Calculated properties

## SnSi3O8 (Fmm2)
MACE-MPA-0 (machine-learned potential) results
lowest zone-center optical phonon frequency (negative if imaginary): -136.5 1/cm

## ordered Si$_{0.125}$Ge$_{0.875}$ (P$\bar{4}$3m, No. 215)
LDA results
VRH shear modulus G: 57.55 GPa
Hill Young's modulus E$_{H}$: 138.2 GPa
elastic constant C$_{11}$: 134.7 GPa
elastic constant C$_{12}$: 48.13 GPa
elastic constant C$_{44}$: 69.64 GPa

## NaAuC$_{2}$N$_{2}$ (R$\bar{3}$, No. 148), external pressure of 5 GPa
PBEsol results
atomic volume: 14.6 Å³/atom

## Sn2HfRuO6 (P4/mmm), on the lattice of Sn2HfZrO6
WC results
calculated band gap: 0.00 eV

## CoNiGeSi (Pmc2$_{1}$, No. 26), +1.5% axial strain in the [010] direction
PBEsol results
cell length a: 3.176 Å
unit-cell edge length b: 5.908 Å
c-axis lattice parameter: 5.244 Å
crystallographic density D$_{x}$: 7.370 g/cm3
mean nearest-neighbor separation: 2.287 Å
shortest bond length from Ni to its first coordination sphere: 2.276 Å

## Fe$_{3}$Co (Cmmm, No. 65), +1.6% strain along [100], no Poisson relaxation
MEAM (force field) results
E(ε) − E(0): 2.094 meV/atom
σ (uniaxial, tension positive): 3.582 GPa

## ZrWMo$_{4}$N$_{6}$ (P3m1, No. 156), -1.2% axial strain in the [1$\bar{1}$00] direction
PBEsol results
mean density of states in a window of roughly ±0.4 eV centred on E$_{F}$: 0.413 states/eV per atom
E(ε) − E(0): 2.301 meV/atom
σ (uniaxial, tension positive): -5.876 GPa

## zinc-blende AlP (F-43m), +2.25% shear strain between [110] and [001]
PBE results
E(ε) − E(0): 2.002 meV/atom
tangential stress: 1.351 GPa

## ordered Sn$_{0.125}$Ge$_{0.125}$Si$_{0.75}$ (Pm, No. 6), +0.75% axial strain in the [010] direction
GFN1-xTB (tight binding) results
calculated band gap: 0.00 eV

## ordered CdS$_{0.5}$Se$_{0.5}$ (P4/nmm, No. 129)
LDA results
remark: doubtful
mean density of states in a window of roughly ±0.2 eV centred on E$_{F}$: 0.150 states/eV per atom

## Ag$_{6}$S$_{2}$HCl (C2, No. 5)
PBEsol results
remark: doubtful
mean nearest-neighbor separation: 2.205 Å
cell length a: 6.842 Å

## CoAl (cobalt aluminide) (P2$_{1}$3, No. 198), -1% axial strain in the [001] direction
PBEsol results
atomic volume: 11.7 Å³/atom